1. C$_{5}$H$_{11}$NO$_{2}$ [P2$_{1}$/c, no. 14]: MGGAC (remark: doubtful) hole mass (harmonic mean over directions) 5.067 m_e
2. In2Al4As5Sb [P3m1]: rSCAN hole mass (harmonic mean over directions) 0.260 m_e